First-principles data

CuAgGa2Se4 (P1) / PBEsol+D3(BJ) (remark: doubtful: it includes the strain energy of another functional's geometry) / energy relative to the I-4 order: 51.74 meV/atom
Zn4SeSTe2 (Fmm2, #42) / PET-OMat-S (machine-learned potential) / energy relative to the I-4 order: 14.38 meV/atom
As$_4$HgMgSi$_2$ (Ama2) / LDA (remark: doubtful: it includes the strain energy of another functional's geometry) / energy relative to the I-4 order: 84.67 meV/atom
BeLi$_2$SiTe$_4$ (Fmm2) / PBEsol / energy relative to the I-4 order: 52.33 meV/atom
Al$_4$SSeSi$_2$ (P1) / WC / energy relative to the I-4 order: 40.38 meV/atom
Ag2InAsS4 (Fmm2) / PET-MAD-S 1.6 (machine-learned potential) (remark: doubtful: the cells may differ in a second way, such as a distortion that only some of them made, so their differences needn't come from the stated change) / energy relative to the I-4 order: -15.06 meV/atom
Ag$_2$CuNTe$_4$ (P$\bar{4}$2$_1$m) / HSE06 (remark: doubtful: it includes the strain energy of another functional's geometry) / energy relative to the I-4 order: 2.965 meV/atom
As$_4$CdGe$_2$Mg (C2), chemically ordered, C2 / LDA (remark: doubtful: it includes the strain energy of another functional's geometry) / energy relative to the I-4 order: 1.027 meV/atom
AgAlLiScSe$_4$ (Aem2) / PBE0 (remark: doubtful: it includes the strain energy of another functional's geometry) / energy relative to the I-4 order: 57.83 meV/atom
Hg2SiTe4 (Aem2) / TM (remark: doubtful: it includes the strain energy of another functional's geometry) / energy relative to the I-4 order: 61.35 meV/atom
Hg$_2$MgSe$_4$Zn (Fmm2) / PET-MAD-S 1.6 (machine-learned potential) / energy relative to the I-4 order: 3.299 meV/atom
As$_4$BeMgPbSn (C2), chemically ordered, C2 / r2SCAN (remark: doubtful: it includes the strain energy of another functional's geometry) / energy relative to the I-4 order: -5.783 meV/atom
CsRb2ReO4 (P-42c) / B1WC (remark: doubtful: it includes the strain energy of another functional's geometry) / energy relative to the I-4 order: 3.213 meV/atom
Mg4SeSTe2 (P1, #1) / PBEsol / energy relative to the I-4 order: 13.67 meV/atom
AlAuSe$_4$Sn (P1) / LDA (remark: doubtful) / energy relative to the I-4 order: 34.53 meV/atom
Ag$_2$GeMgSe$_4$ (Fmm2) / MS1 (remark: doubtful: it includes the strain energy of another functional's geometry) / energy relative to the I-4 order: 16.39 meV/atom
Al$_2$MgSe$_4$ (Aem2) / LDA (remark: doubtful: it includes the strain energy of another functional's geometry) / energy relative to the I-4 order: 18.30 meV/atom
As$_4$Cd$_2$SiSn (Aem2) / vdW-DF3-opt2 (remark: doubtful: it includes the strain energy of another functional's geometry) / energy relative to the I-4 order: 19.72 meV/atom
AlBiGa$_2$N$_4$ (Aem2) / revPBE0 (remark: doubtful: it includes the strain energy of another functional's geometry) / energy relative to the I-4 order: 2.168 meV/atom
AgIn$_2$LiSe$_4$ (Aem2) / optB88-vdW (remark: doubtful: it includes the strain energy of another functional's geometry) / energy relative to the I-4 order: 34.68 meV/atom
GaLi$_2$Se$_4$Tl (Aem2) / PBEsol / energy relative to the I-4 order: 27.71 meV/atom
Ag$_2$BeS$_4$Si (P1) / r2SCAN / energy relative to the I-4 order: 37.58 meV/atom
Ag$_2$MgSnTe$_4$ (Fmm2) / SCAN (remark: doubtful: it includes the strain energy of another functional's geometry) / energy relative to the I-4 order: 6.004 meV/atom
GeLi$_2$S$_4$Zn (Fmm2) / TPSSh (remark: doubtful: it includes the strain energy of another functional's geometry) / energy relative to the I-4 order: 22.78 meV/atom